Crystal & Space group & System & Method & Remark & Result \\
\hline
AuAl2 & Fm-3m & Hf migration by the vacancy mechanism, on Al's site, paired with a vacancy of Al & r2SCAN meta-GGA & - & Bader charge of Hf (in the lowest state) 1.73 e; magnetic moment of Hf (in the lowest state) 0 μB; relaxation volume (in the lowest state) 4.1 Å³; shortest Hf-Au distance (in the lowest state) 2.64 Å; shortest Hf-Al distance (in the lowest state) 3.02 Å \\
OH-terminated m-HfO₂(-111) (terminal OH: 2.3 nm⁻², bridging OH: 2.3 nm⁻²) & - & surface Hf atom (bonded to 6 O, and to N of the adsorbate; 1.5 Å below the adsorbate-free surface's top heavy atom) beside the adsorbed product of the step O-H* + SiH2(NEt2)2 → O-SiH2(NEt2)* + HNEt2, surface coverage 0.76 nm⁻² & r2SCAN on r2SCAN+rVV10 geometries & the product may have lower forms & Bader charge of Hf (ground state) 2.66 e; Bader charge of Hf (with the core hole, counting its charge) 2.77 e \\
hydroxylated anatase TiO₂(001) at a terminal OH coverage of 4.7 nm⁻² & - & Hf atom (bonded to 3 N and 5 C) of intact adsorbed HfCp(NMe2)3, surface coverage 0.78 nm⁻² & r2SCAN on r2SCAN+rVV10 geometries & the real surface's full reconstruction is left out; at best metastable, as a reacted form is lower & Bader charge of Hf (ground state) 2.27 e; Bader charge of Hf (with the core hole, counting its charge) 2.21 e; adsorbate's gain of Bader electrons with the core hole (which overstates the charge transfer) 0.13 \\
TaSi2 & P6222 & Hf migration by the vacancy mechanism, on Ta's site, paired with a vacancy of Ta & r2SCAN meta-GGA & - & Bader charge of Hf (at the transition state) 1.34 e; magnetic moment of Hf (at the transition state) 0 μB; relaxation volume (at the transition state) 8.4 Å³; shortest Hf-Si distance (at the transition state) 2.62 Å; shortest Hf-Ta distance (at the transition state) 3.25 Å \\
hafnon (hafnium(IV) silicate) & - & vacancy–phosphorus defect pair (V_O–P_Si), charge -1, atom: Hf with 7 O at 1.99 to 2.36 Å, 2.3 Å from the defect & r2SCAN meta-GGA & - & Bader charge of Hf (ground state) 2.67 e; change in the Bader charge of Hf (from the perfect crystal) -0.07 e \\
cubic Y2O3 & Ia-3 & Hf on Y's site next to Hf on Y's site, charge 0, on the Y site with 6 O at 2.25 to 2.33 Å, atom: Hf with 5 O at 2.06 to 2.34 Å, part of the defect & r2SCAN meta-GGA & - & Bader charge of Hf (ground state) 1.73 e \\
β-trisilicon tetranitride & No. 176 & oxygen–hafnium defect pair (O_N–Hf_Si), charge -3, on the N site with 3 Si at 1.73 to 1.74 Å, atom: Hf with 1 O at 1.99 Å and 3 N at 2.08 to 2.22 Å, part of the defect & r2SCAN meta-GGA & - & Bader charge of Hf (ground state) 2.18 e \\
amorphous HfO2 between TiN(001) electrodes & - & Hf atom (bonded to 5 O at 2.01 to 2.43 Å and 2 N at 2.12 to 2.50 Å; bonded to the added N; 2.6 Å into the amorphous HfO2 from the electrode's outer plane) at interstitial N (2.2 Å into the amorphous HfO2 from the electrode's outer plane) in a stack & r2SCAN meta-GGA & one small model of the interface; the stack has a lower, rebuilt form; includes a wider rearrangement of the stack & Bader charge of Hf (ground state) 2.62 e; gain of electrons on the atom with a core hole (in the bands within about 1 eV of the Fermi level) 0.23 \\
TaN(001)/a-HfO₂/TaN(001) MIM structure with 4.8 added oxygen atoms per nm² & - & Hf atom (bonded to 1 H at 2.00 Å and 5 O at 2.01 to 2.27 Å; bonded to the added H; 3.4 Å into the amorphous HfO2 from the electrode's outer plane) at interstitial H (1.8 Å into the amorphous HfO2 from the electrode's outer plane) in a stack & r2SCAN meta-GGA & one small model of the interface; the stack has a lower, rebuilt form & Bader charge of Hf (ground state) 2.65 e; gain of electrons on the atom with a core hole (in the bands within about 1 eV of the Fermi level) 0.42 \\
Hf single atom on a free-standing 1H-TaS₂ monolayer with a single O-for-S substitution in the top S layer & - & as adsorbed, incident from above & rev-vdW-DF2 & - & Bader charge of Hf 1.66 e; Hirshfeld moment of Hf 0.00 μB; net spin moment 0.0 μB; shortest Hf-O distance 1.96 Å; shortest Hf-S distance 2.37 Å; shortest Hf-Ta distance 2.90 Å \\
an extra Hf atom in amorphous TaB2 & - & relaxed from the largest voids, mean over sites & r2SCAN meta-GGA & a learned potential made the glass & Bader charge of Hf (at rest) 1.54 e; Bader volume of Hf (at rest) 11.6 Å³; magnetic moment of Hf (at rest) 0 μB; distance from Hf to its nearest atom (at rest) 2.29 Å \\
monoclinic ZrO₂(-111) hydroxylated to 4.5 bridged OH groups/nm² & - & Hf atom (in C10H10ClHf; bonded to Cl and 10 C, and to O of the surface) of reacted HfCp2Cl2 (split into C10H10ClHf (on O) and Cl (on Zr)), surface coverage 0.75 nm⁻² & r2SCAN on r2SCAN+rVV10 geometries & other products may be lower & Bader charge of Hf (ground state) 2.26 e; Bader charge of Hf (with the core hole, counting its charge) 2.18 e; adsorbate's gain of Bader electrons with the core hole (which overstates the charge transfer) 0.21 \\
Hf on Ti's site in amorphous Ti38B25N37 & - & mean over sites & r2SCAN meta-GGA & a learned potential made the glass & Bader charge of Hf 1.98 e; Bader volume of Hf 11.8 Å³; magnetic moment of Hf 0 μB; distance from Hf to its nearest atom 2.08 Å \\
Hf_W in a-W₃₆Si₁₄N₅₀ & - & sample mean, one value per site & r2SCAN meta-GGA & a learned potential made the glass & Bader charge of Hf 2.01 e; Bader volume of Hf 12.3 Å³; magnetic moment of Hf 0 μB; distance from Hf to its nearest atom 2.10 Å \\
O/TiN(111) (1 ML in bulk-continuation N sites, 1/3 of the O present as OH) & - & Hf atom (in C11H24HfN3, which has no bond to the surface; bonded to 3 N and 5 C) of reacted HfCp(NMe2)3 (turned into C11H24HfN3 (with H from the slab, with no bond to the surface)), surface coverage 0.62 nm⁻² & r2SCAN on r2SCAN+rVV10 geometries & an idealized termination; other products may be lower; a charge-transfer final state, so the main line may lie higher & Bader charge of Hf (with the core hole, counting its charge) 2.04 e; adsorbate's gain of Bader electrons with the core hole (which overstates the charge transfer) 1.00 \\
IrAl & No. 221 & vacancy-mediated migration of hafnium, substituting for Al, as a complex with a vacant Al site & r2SCAN meta-GGA & - & Bader charge of Hf (at the transition state) 1.81 e; magnetic moment of Hf (at the transition state) 0 μB; relaxation volume (at the transition state) 8.6 Å³; shortest Hf-Ir distance (at the transition state) 2.46 Å \\